When the gas-phase dissociative electron attachment e⁻ + B(GeH3)Cl2 → BCl2⁻ + GeH3 is calculated with ωB97M-V//ωB97X-D3(BJ) (remark: not checked against measurements), the thermochemical threshold energy at 0 K is 2.06 eV.
We ran CCSD(T)//ωB97X-D3(BJ) on dissociative electron capture by HC₃N in the gas phase giving C₂H + CN⁻ (parent molecule: cyanoacetylene) (remark: not checked against measurements) and found that its thermochemical threshold energy at 0 K is 2.63 eV.
We ran PBE0-D3(BJ)//ωB97X-D3(BJ) on the reaction HfCl₃(g) + e⁻ → HfCl₂⁺(g) + Cl⁻(g) + e⁻ (remark: not checked against measurements) and found that its thermochemical threshold energy at 0 K is 9.12 eV.
We ran ωB97M-V//ωB97X-D3(BJ) on the gas-phase dissociative ionization e⁻ + CuCl(thf) → Cu(thf) + Cl⁺ + 2 e⁻ (thf: tetrahydrofuran) (remark: not checked against measurements) and found that its thermochemical threshold energy at 0 K is 17.88 eV.
When the gas-phase dissociative ionization e⁻ + In(NHMe)3 → In(NHMe)2⁺ + NHMe + 2 e⁻ is calculated with r2SCAN-D4//ωB97X-D3(BJ) (remark: not checked against measurements), the thermochemical threshold energy at 0 K is 8.87 eV.
When the gas-phase dissociative electron attachment e⁻ + CF3CH2CHF2 → CHF2CH2CF2⁻ + F (parent molecule: 1,1,1,3,3-pentafluoropropane) is calculated with B2GP-PLYP-D3(BJ)//ωB97X-D3(BJ) (remark: not checked against measurements), the thermochemical threshold energy at 0 K is 4.12 eV.
When the PO + H⁻ channel of DEA to gaseous P(O)H is calculated with CCSD(T)//ωB97X-D3(BJ) (remark: not checked against measurements), the thermochemical threshold energy at 0 K is 2.07 eV.
We ran ωB97M-V//ωB97X-D3(BJ) on electron-impact ion-pair formation from gas-phase Rh(O₂CH)₃ yielding Rh(O₂CH)₂⁻ and rearranged O₂CH⁺ (remark: not checked against measurements) and found that its thermochemical threshold energy at 0 K is 8.38 eV.
We ran PBE0-D3(BJ)//ωB97X-D3(BJ) on the gas-phase dissociative electron attachment e⁻ + MeSH → CH2SH + H⁻ (parent molecule: methanethiol) (remark: not checked against measurements) and found that its thermochemical threshold energy at 0 K is 3.28 eV.
We ran ωB97M-V//ωB97X-D3(BJ) on the ZrF₂ + Cl⁺ + 2e⁻ channel in the electron ionization of gas-phase ZrF₂Cl (remark: not checked against measurements; a ground state's spin is unsure) and found that its thermochemical threshold energy at 0 K is 18.39 eV.
When the gas-phase dissociative ionization e⁻ + AuMe2(PMe3) → AuMe2⁺ + PMe3 + 2 e⁻ is calculated with B2GP-PLYP-D3(BJ)//ωB97X-D3(BJ) (remark: not checked against measurements), the thermochemical threshold energy at 0 K is 8.54 eV.
When the gas-phase dissociative ionization e⁻ + MeNO2 → CH2NO2 + H⁺ + 2 e⁻ (parent molecule: nitromethane) is calculated with ωB97M-V//ωB97X-D3(BJ), the thermochemical threshold energy at 0 K is 17.74 eV.
We ran CCSD(T)//ωB97X-D3(BJ) on the gas-phase dissociative ionization e⁻ + InH3(NCMe) → InH3 + MeCN⁺ + 2 e⁻ (NCMe: acetonitrile) (remark: not checked against measurements) and found that its thermochemical threshold energy at 0 K is 12.68 eV.
When the gas-phase dissociative ionization e⁻ + CoCp(CO) → CoCp + CO⁺ + 2 e⁻ is calculated with CCSD(T)//ωB97X-D3(BJ) (remark: not checked against measurements; some of this molecule's thresholds have a large triples correction), the thermochemical threshold energy at 0 K is 16.03 eV.
We ran r2SCAN-D4//ωB97X-D3(BJ) on the gas-phase ion-pair formation e⁻ + AlCl(OtBu) → Al(OtBu)⁺ + Cl⁻ + e⁻ (remark: not checked against measurements) and found that its thermochemical threshold energy at 0 K is 7.96 eV.
When the gas-phase dissociative ionization e⁻ + ZnCl2(SMe2) → ZnCl(SMe2)⁺ + Cl + 2 e⁻ is calculated with r2SCAN-D4//ωB97X-D3(BJ) (remark: not checked against measurements), the thermochemical threshold energy at 0 K is 10.59 eV.